DFT results

bulk polar (Pca21) HfO2, stress-free by HSE06 on r2SCAN+rVV10 geometries (remark: not checked against measurements) → computed VBM–CBM gap 6.1 eV
low-density amorphous InGaZnO₄ (5.24 g/cm³), In atom (bonded to 5 O; 2.66 Å from the defect) at interstitial H (charge +1; as a hydroxyl; nearest metals Zn at 2.4 Å, In at 2.5 Å, In at 2.7 Å, In at 2.7 Å and Zn at 3.6 Å) by LAK on r2SCAN geometries (remark: such values missed their lab check, which had only other elements; a learned potential made the glass) → ¹¹⁵In NQCC (C_Q) -142 MHz
otherwise H-covered Si(001)-2×1, band of the Si-Cl stretch of Cl bonded to Si (mixed with the motion of the slab's own bonds; one mode per cell) at the reacting site before the step Cl* + H* → HCl(g) (with both atoms from the first of two neighbouring top atoms that aren't dimerised (SiH-Cl and GeH-H); each site atom also has an outer H), 2.4 nm² cell by r2SCAN+rVV10 → harmonic frequency 532 cm⁻¹, ν̃_harm with H replaced by ²H 525 cm⁻¹
amorphous SiO₂ with a surface OH density of 4.1 nm⁻², Si atom (in C4H11O2Si; bonded to 2 O and C, and to O of the surface) of the adsorbed product of the step O-Si(nPr)(OMe)2* + H2O → O-Si(nPr)(OH)(OMe)* + MeOH (earlier: Si(nPr)(OMe)3 binds at O-H and loses OMe as MeOH), at a coverage of 0.69/nm² by r2SCAN ΔSCF on r2SCAN+rVV10 geometries (remark: its lab check passed, but had no case like this; one small patch, and a learned potential made the glass; the surface is metastable, as it has a lower form; the product may have lower forms) → Si 2p3/2 core-level binding energy (CLBE, from the surface's pre-adsorption vacuum level, aligned to one measured peak) 107.48 eV, binding energy offset of the silicon 2p3/2 photoemission peak from the substrate's own peak -1.38 eV, Si 2p3/2 initial-state shift vs. the substrate line -1.43 eV, final-state (screening) contribution to the Si 2p3/2 binding energy shift from the substrate line 0.05 eV
the reaction Ru(tmm)(CO)3* → Ru(tmm)(CO)2* + CO* on Ru(10-15), tmm: trimethylenemethane by RPBE//rev-vdW-DF2 (remark: this method puts whole depositions too far uphill) → reaction energy at infinite separation of the adsorbed species -0.73 eV
OH-terminated amorphous Al₂O₃ (7.2 OH nm⁻²), reaction PH3 → PH2* + H*, 1.11 nm² surface unit cell by optB88-vdW//r2SCAN+rVV10 (remark: r2SCAN+rVV10 missed its lab check on barriers; one patch of a glass that a learned potential made; the slab has a lower form) → transition-state energy relative to the separated reactants 1.77 eV
Σ59 (553)[1-10] symmetric tilt grain boundary in rock-salt MgO by r2SCAN → largest interstitial void radius, measured to the nearest nucleus 2.05 Å
bare Mo(110), reaction Mo(NtBu)2(NMe2)2 → Mo(NtBu)(NMe2)2* + NtBu* (Mo(NtBu)2(NMe2)2 = bis(tert-butylimido)bis(dimethylamido)molybdenum) at a full inhibitor layer of butanal (bound by butanal → C4H7O* + ½ H2; 5.9 per nm²), less one molecule per cell,, 1.54 nm² cell by optB88-vdW//r2SCAN+rVV10 (remark: not checked against measurements; a structure isn't fully relaxed; a surface atom is drawn up, over an unknown barrier; from a constrained structure, not a true saddle; its electronic state is in doubt) → transition-state energy relative to the separated reactants 5.56 eV, activation energy E_a referenced to the adsorbed state 6.57 eV, shift of the transition-state energy by the inhibitor, inhibited less uninhibited surface, each at its best site 9.78 eV